First-principles data

[DFT-PBEsol] MgAg2TiS4 (I-4) (remark: without LO-TO splitting): highest phonon wavenumber at q = 0 (without LO–TO splitting) = 405 1/cm
[DFT-PBEsol] Ga2Y2Se (R-3m, #166) (remark: without LO-TO splitting): highest phonon wavenumber at q = 0 (without LO–TO splitting) = 271 1/cm
[DFT-PBEsol] CrHf2B6 (P6/mmm, #191) (remark: without LO-TO splitting): highest phonon wavenumber at q = 0 (without LO–TO splitting) = 932 1/cm
[DFT-PBEsol] YLi2O6I (R-3, #148) (remark: without LO-TO splitting): highest phonon wavenumber at q = 0 (without LO–TO splitting) = 742 1/cm
[MEAM (force field)] PtV2 (Fmmm, #69) (remark: without LO-TO splitting): highest phonon wavenumber at q = 0 (without LO–TO splitting) = 355 1/cm
[PET-OMAD-S (machine-learned potential)] Au5Ta (P-62m, #189) (remark: without LO-TO splitting): highest phonon wavenumber at q = 0 (without LO–TO splitting) = 156 1/cm
[DFT-PBEsol] ZrRuIn (Cmcm) (remark: without LO-TO splitting): highest phonon wavenumber at q = 0 (without LO–TO splitting) = 208 1/cm
[DFT-PBEsol] ZrY2As3 (I4/mmm, #139) (remark: without LO-TO splitting): highest phonon wavenumber at q = 0 (without LO–TO splitting) = 231 1/cm
[SevenNet-0 (machine-learned potential)] LaCuO3 (P21/c) (remark: without LO-TO splitting): highest phonon wavenumber at q = 0 (without LO–TO splitting) = 597 1/cm
[MACE-MPA-0 (machine-learned potential)] Zn2AgBO4 (I-42m, #121) (remark: without LO-TO splitting): highest phonon wavenumber at q = 0 (without LO–TO splitting) = 828 1/cm
[DFT-PBEsol] GaBaLiP2 (C2/m, #12) (remark: without LO-TO splitting): highest phonon wavenumber at q = 0 (without LO–TO splitting) = 470 1/cm
[PET-OMat-S (machine-learned potential)] ZrSrPI (R3m, #160) (remark: without LO-TO splitting): highest phonon wavenumber at q = 0 (without LO–TO splitting) = 311 1/cm